First-principles data

Crystal  Symmetry  Functional  Atomic volume [Å3/atom]
Fe9F31  P1  r²SCAN+U  13.2